DFT results

TPSS predicts that trigonal magnesium germanium nitride (MgGeN<sub>2</sub>) (P3m1) (remark: doubtful: the gap is so narrow that the bands may be inverted) has a directional harmonic mean hole mass ⟨1/m<sub>h</sub>*⟩⁻¹ of 0.333 m_e. PBEsol predicts that B-tantalum pentoxide (biaxially strained by +1.5% in the (010) plane) has a directional harmonic mean hole mass ⟨1/m<sub>h</sub>*⟩⁻¹ of 2.731 m_e, a strain-induced change in total energy of 3.959 meV per atom and a mean in-plane stress σ<sub>∥</sub> (positive = tensile) of 3.949 GPa. LDA predicts that trigonal Ga<sub>3</sub>P<sub>2</sub>As (P3m1) ([11-20], [0001] shear strain component = +4.5%) has a directional harmonic mean hole mass ⟨1/m<sub>h</sub>*⟩⁻¹ of 0.160 m_e, a strain-induced change in total energy of 6.046 meV per atom and a τ<sub>shear</sub> of 2.095 GPa. optB88-vdW gives γ-GaSe (R3m) (-2% biaxial strain in the (0001) plane) a directional harmonic mean hole mass ⟨1/m<sub>h</sub>*⟩⁻¹ of 0.243 m_e, a strain-induced change in total energy of 6.330 meV per atom and a mean in-plane stress σ<sub>∥</sub> (positive = tensile) of -2.128 GPa. Experiment gives GaSe (phase not stated) a hole mass of 0.5 m_e (density-of-states, approximate value, p-type, Hall constant). PW91 predicts that rhombohedral AlAgGe<sub>2</sub>O<sub>6</sub> (R-3) has a directional harmonic mean hole mass ⟨1/m<sub>h</sub>*⟩⁻¹ of 3.008 m_e. PBE predicts that trigonal AlIn<sub>2</sub>P<sub>3</sub> (P3m1) (uniaxial strain ∥ [0001]: +1.6%, transverse dimensions constant) has a directional harmonic mean hole mass ⟨1/m<sub>h</sub>*⟩⁻¹ of 0.189 m_e, a strain-induced change in total energy of 2.270 meV per atom and an applied uniaxial stress (σ > 0 for tension) of 2.057 GPa. PBEsol gives In2O3 (C2/m) (-2% biaxial strain in the (100) plane) (remark: doubtful) a directional harmonic mean hole mass ⟨1/m<sub>h</sub>*⟩⁻¹ of 2.911 m_e. vdW-DF-C09 gives Sn7MgO8 (R3m) a directional harmonic mean hole mass ⟨1/m<sub>h</sub>*⟩⁻¹ of 1.856 m_e.